ordered EuS0.5Te0.5 (P4/mmm), -1% strain applied along the [001] axis / DFT-PBE / mean atomic volume: 29.9 A^3/atom
RuPt2Ni2Si4 (P3m1) / MACE-MPA-0 (machine-learned potential) / formation enthalpy: -0.28 eV per atom